First-principles data

[G0W0 from r2SCAN (with r2SCAN's spin-orbit coupling added)] PbSnTe₂ [Pmc2₁]: minimum vertical band gap from one-shot GW with spin-orbit coupling = 0.49 eV, computed offset of the smallest direct gap above the band gap in G0W0 with SOC = 0.03 eV
[G0W0 from r2SCAN (with r2SCAN's spin-orbit coupling added)] ZnBeTe₂ [P-4m2]: minimum vertical band gap from one-shot GW with spin-orbit coupling = 2.98 eV, computed offset of the smallest direct gap above the band gap in G0W0 with SOC = 0.26 eV
[G0W0 from r2SCAN (with r2SCAN's spin-orbit coupling added)] PbMg₃Ti₄O₁₂ [Im-3]: minimum vertical band gap from one-shot GW with spin-orbit coupling = 4.02 eV, computed offset of the smallest direct gap above the band gap in G0W0 with SOC = 0.19 eV
[G0W0 from r2SCAN (with r2SCAN's spin-orbit coupling added)] InAl₂As₃ [Cc]: minimum vertical band gap from one-shot GW with spin-orbit coupling = 2.15 eV, computed offset of the smallest direct gap above the band gap in G0W0 with SOC = 0.00 eV
[G0W0 from r2SCAN (with r2SCAN's spin-orbit coupling added)] WAsPSe₂ [P3m1]: minimum vertical band gap from one-shot GW with spin-orbit coupling = 1.49 eV, computed offset of the smallest direct gap above the band gap in G0W0 with SOC = 0.26 eV
[G0W0 from r2SCAN (with r2SCAN's spin-orbit coupling added)] MgCdTe2 [P-4m2]: minimum vertical band gap from one-shot GW with spin-orbit coupling = 2.53 eV, computed offset of the smallest direct gap above the band gap in G0W0 with SOC = 0.00 eV
[G0W0 from r2SCAN (with r2SCAN's spin-orbit coupling added)] MoAs₂Te₂ [P3m1]: minimum vertical band gap from one-shot GW with spin-orbit coupling = 1.15 eV, computed offset of the smallest direct gap above the band gap in G0W0 with SOC = 0.23 eV
[G0W0 from r2SCAN (with r2SCAN's spin-orbit coupling added)] Y3ZnPO3F2 [P4/nmm]: minimum vertical band gap from one-shot GW with spin-orbit coupling = 2.62 eV, computed offset of the smallest direct gap above the band gap in G0W0 with SOC = 0.00 eV
[G0W0 from r2SCAN (with r2SCAN's spin-orbit coupling added)] Mg₂HgZnSe₄ [I-42m]: minimum vertical band gap from one-shot GW with spin-orbit coupling = 2.44 eV, computed offset of the smallest direct gap above the band gap in G0W0 with SOC = 0.00 eV
[G0W0 from r2SCAN (with r2SCAN's spin-orbit coupling added)] As₂S₉ [R32]: minimum vertical band gap from one-shot GW with spin-orbit coupling = 3.98 eV, computed offset of the smallest direct gap above the band gap in G0W0 with SOC = 0.02 eV
[G0W0 from r2SCAN (with r2SCAN's spin-orbit coupling added)] Ga₃IO₈ [P2]: minimum vertical band gap from one-shot GW with spin-orbit coupling = 2.56 eV, computed offset of the smallest direct gap above the band gap in G0W0 with SOC = 0.00 eV
[G0W0 from r2SCAN (with r2SCAN's spin-orbit coupling added)] Ba2HfZrO6 [Fm-3m]: minimum vertical band gap from one-shot GW with spin-orbit coupling = 5.38 eV, computed offset of the smallest direct gap above the band gap in G0W0 with SOC = 0.00 eV
[G0W0 from r2SCAN (with r2SCAN's spin-orbit coupling added)] CsMgBi [P4/nmm]: minimum vertical band gap from one-shot GW with spin-orbit coupling = 1.01 eV, computed offset of the smallest direct gap above the band gap in G0W0 with SOC = 0.11 eV
[G0W0 from r2SCAN (with r2SCAN's spin-orbit coupling added)] Cd₃Sn₂TeI₄Br₄ [P-3m1]: minimum vertical band gap from one-shot GW with spin-orbit coupling = 1.28 eV
[G0W0 from r2SCAN (with r2SCAN's spin-orbit coupling added)] tetragonal LaBiOS₂: minimum vertical band gap from one-shot GW with spin-orbit coupling = 0.83 eV, computed offset of the smallest direct gap above the band gap in G0W0 with SOC = 0.00 eV
[G0W0 from r2SCAN (with r2SCAN's spin-orbit coupling added)] HgBeTe2 [P42/m]: minimum vertical band gap from one-shot GW with spin-orbit coupling = 2.37 eV, computed offset of the smallest direct gap above the band gap in G0W0 with SOC = 0.00 eV
[G0W0 from r2SCAN (with r2SCAN's spin-orbit coupling added)] ZnBeS₂ [I-42d]: minimum vertical band gap from one-shot GW with spin-orbit coupling = 4.71 eV, computed offset of the smallest direct gap above the band gap in G0W0 with SOC = 0.00 eV
[G0W0 from r2SCAN (with r2SCAN's spin-orbit coupling added)] Y₂ZnSe₄ [Fd-3m]: minimum vertical band gap from one-shot GW with spin-orbit coupling = 1.47 eV, computed offset of the smallest direct gap above the band gap in G0W0 with SOC = 0.00 eV
[G0W0 from r2SCAN (with r2SCAN's spin-orbit coupling added)] Ag₂InAlTe₄ [I-4]: minimum vertical band gap from one-shot GW with spin-orbit coupling = 1.46 eV, computed offset of the smallest direct gap above the band gap in G0W0 with SOC = 0.00 eV
[G0W0 from r2SCAN (with r2SCAN's spin-orbit coupling added)] Li₃Ga₃As₄O₁₂ [P2₁2₁2]: minimum vertical band gap from one-shot GW with spin-orbit coupling = 6.09 eV, computed offset of the smallest direct gap above the band gap in G0W0 with SOC = 0.00 eV
[G0W0 from r2SCAN (with r2SCAN's spin-orbit coupling added)] BaPbAl₄O₈ [Pmn2₁]: minimum vertical band gap from one-shot GW with spin-orbit coupling = 6.39 eV, computed offset of the smallest direct gap above the band gap in G0W0 with SOC = 0.10 eV
[G0W0 from r2SCAN (with r2SCAN's spin-orbit coupling added)] Sr2AlNbO6 [Fm-3m]: minimum vertical band gap from one-shot GW with spin-orbit coupling = 5.07 eV, computed offset of the smallest direct gap above the band gap in G0W0 with SOC = 0.00 eV
[G0W0 from r2SCAN (with r2SCAN's spin-orbit coupling added)] Ge₄TeSe₃ [R3m]: minimum vertical band gap from one-shot GW with spin-orbit coupling = 0.36 eV, computed offset of the smallest direct gap above the band gap in G0W0 with SOC = 0.06 eV
[G0W0 from r2SCAN (with r2SCAN's spin-orbit coupling added)] GaAsO₄ [P2₁/c]: minimum vertical band gap from one-shot GW with spin-orbit coupling = 5.79 eV, computed offset of the smallest direct gap above the band gap in G0W0 with SOC = 0.15 eV
[G0W0 from r2SCAN (with r2SCAN's spin-orbit coupling added)] Sr8O7 [Fm-3m]: minimum vertical band gap from one-shot GW with spin-orbit coupling = 2.44 eV, computed offset of the smallest direct gap above the band gap in G0W0 with SOC = 0.65 eV
[G0W0 from r2SCAN (with r2SCAN's spin-orbit coupling added)] K₂ZnSe₂ [Ibam]: minimum vertical band gap from one-shot GW with spin-orbit coupling = 3.91 eV, computed offset of the smallest direct gap above the band gap in G0W0 with SOC = 0.00 eV
[G0W0 from r2SCAN] AlP [P4/nmm]: minimum vertical band gap from one-shot GW with spin-orbit coupling = 1.79 eV, computed offset of the smallest direct gap above the band gap in G0W0 with SOC = 0.15 eV
[G0W0 from r2SCAN (with r2SCAN's spin-orbit coupling added)] Sr2HfSiO6 [Fm-3m]: minimum vertical band gap from one-shot GW with spin-orbit coupling = 6.77 eV, computed offset of the smallest direct gap above the band gap in G0W0 with SOC = 0.00 eV
[G0W0 from r2SCAN (with r2SCAN's spin-orbit coupling added)] BaSiH₄ [Pnma]: minimum vertical band gap from one-shot GW with spin-orbit coupling = 3.11 eV, computed offset of the smallest direct gap above the band gap in G0W0 with SOC = 0.00 eV
[G0W0 from r2SCAN (with r2SCAN's spin-orbit coupling added)] Mg4Nb2O9 [P-3c1]: minimum vertical band gap from one-shot GW with spin-orbit coupling = 6.06 eV, computed offset of the smallest direct gap above the band gap in G0W0 with SOC = 0.00 eV
[G0W0 from r2SCAN (with r2SCAN's spin-orbit coupling added)] Mg₂BeAsBr₃ [P-3m1]: minimum vertical band gap from one-shot GW with spin-orbit coupling = 3.43 eV, computed offset of the smallest direct gap above the band gap in G0W0 with SOC = 0.70 eV
[G0W0 from r2SCAN (with r2SCAN's spin-orbit coupling added)] Lu2MgSiO6 [P21/c]: minimum vertical band gap from one-shot GW with spin-orbit coupling = 8.64 eV, computed offset of the smallest direct gap above the band gap in G0W0 with SOC = 0.11 eV